DFT results

r²SCAN run on ordered K₀.₅Na₀.₅F [Pnma] finished: theoretical band gap = 6.82 eV
HSE06 run on Ba4Bi2O [I4/mmm] finished: theoretical band gap = 1.09 eV
r2SCAN+rVV10 run on ErHTe [P6̄m2] (remark: 4f levels left out) finished: theoretical band gap = 1.92 eV
r²SCAN run on Fe₂CrVO₆ [R3] finished: theoretical band gap = 0.22 eV